Crystal & Case & Theory & Remark & ³¹P Fermi contact hyperfine constant [MHz] & Dipolar ³¹P hyperfine coupling T (A∥ = A$_{iso}$ + 2T) [MHz] \\
\hline
GaP & defect pair of an O dopant on a P site and a Si dopant on a Ga site, charge -1, spin 1/2, about C1 symmetry, nucleus: P with 4 Ga at 2.35 to 2.57 Å, 5.22 Å from the atom with the most spin & DD-PBE0 on HSE06 geometries & this charge is never the stable one; the isotropic part lacks core polarization & 294 & 9.05 \\